DFT results

Within HSE06-D3(BJ)//r2SCAN+rVV10 with a CCSD(T) cluster correction, the etch step (*Si)SiH2(OH) + HCl(g) → *SiH + SiH2Cl(OH)(g) (HCl breaking the last Si-Si back bond) on slab of Si(111) whose top-layer atoms are each capped with one H (lateral cell size: 1.15 nm²) (remark: r2SCAN+rVV10 missed its lab check on barriers) is found to have an E<sub>act</sub> (adsorbed reactants → TS) of 1.69 eV, an E<sub>TS</sub> (relative to separated reactants) of 1.40 eV and an E(TS) − E(adsorbed products) of 2.42 eV.
The reaction Mo(MeCp)(CO)2(NO) → Mo(MeCp)(CO)(NO)* + CO (Mo(MeCp)(CO)2(NO) = dicarbonyl(methylcyclopentadienyl)(nitrosyl)molybdenum) on β-Si<sub>3</sub>N<sub>4</sub>(0001) surface with OH and NH densities of 6.0 and 6.0 nm⁻², respectively (1.50 nm² periodic slab model) was studied in ωB97M-V//r2SCAN+rVV10 (remark: r2SCAN+rVV10 missed its lab check on barriers; a lower path may exist; the slab has a lower form), where its surface reaction barrier starting from the adsorbed state equals 1.35 eV and its apparent activation energy relative to the separated reactants equals 0.47 eV.
The reaction O-H* + Ru(acac)3 → O-Ru(acac)2* + Hacac (Ru(acac)3 = tris(acetylacetonato)ruthenium) at a full inhibitor layer of (dimethylamino)trimethylsilane (bound by SiMe3(NMe2) + H* → SiC3H9* + C2H7N; 2.8 per nm²) on OH-terminated amorphous SiO<sub>2</sub> (4.1 OH nm⁻²) (1.45 nm² periodic slab model) was studied in rev-vdW-DF2//r2SCAN+rVV10 (remark: not checked against measurements; crowded by its periodic images; from a constrained structure, not a true saddle; one patch of a glass that a learned potential made; the slab has a lower form), where its surface reaction barrier starting from the adsorbed state equals 4.06 eV.
The etch step (*Ge)(*GeH)(*Si)Si(OH) + H2O(g) → (*Ge)(*Si)Si(OH)2 + *GeH2 (H2O breaking the Si-Ge dimer bond) on H-terminated Si<sub>0.5</sub>Ge<sub>0.5</sub>(100)-(2×1) with one H per dimer atom (initial d(Si–O) = 1.66 Å, d(Si–Si) = 2.36 Å, d(Si–Ge) = 2.40 and 2.46 Å at the reacting Si, 2.46 Å bond cleaved, 1.22 nm² supercell) was studied in HSE06-D3(BJ)//r2SCAN+rVV10 with a ωB97M-V cluster correction (remark: r2SCAN+rVV10 missed its lab check on barriers; one random arrangement of the alloy), where its E<sub>act</sub> (adsorbed reactants → TS) equals 1.20 eV, its E<sub>TS</sub> (relative to separated reactants) equals 0.78 eV and its activation energy of the reverse reaction equals 1.90 eV.
Within rev-vdW-DF2//r2SCAN+rVV10, the reaction O-H* + Si(nPr)(OMe)3 → O-Si(nPr)(OMe)2* + MeOH (Si(nPr)(OMe)3 = trimethoxy(propyl)silane) on OH-terminated amorphous HfO<sub>2</sub> (6.7 OH nm⁻²) (1.19 nm² periodic slab model) (remark: r2SCAN+rVV10 missed its lab check on barriers; one patch of a glass that a learned potential made) is found to have a surface reaction barrier starting from the adsorbed state of 0.60 eV and an apparent activation energy relative to the separated reactants of -0.60 eV.
The reaction SnH4(g) + H* → SnH3* + H2(g) (exchange with a surface group; the two bonds swap partners) at a surface Ge atom on H-covered Ge(111) (1.25 nm² cell) was studied in HSE06-D3(BJ)//r2SCAN+rVV10 (remark: not checked against measurements), where its barrier height referenced to the adsorbed state equals 1.70 eV, its TS energy vs. separated reactants equals 1.43 eV and its energetic span of the reaction path, desorption included (largest rise from any state to a later one) equals 1.70 eV.
The etch step *WOCl + *Cl → WOCl2(g) (the W is an adatom, and takes Cl from the terrace) on W(110) with a terrace Cl density of 5.3 per nm² (in-plane supercell area: 1.13 nm2) was studied in RPBE//r2SCAN+rVV10 (remark: not checked against measurements), where its kinetic barrier equals 0.59 eV and its reverse reaction barrier with the products still adsorbed equals 0.13 eV.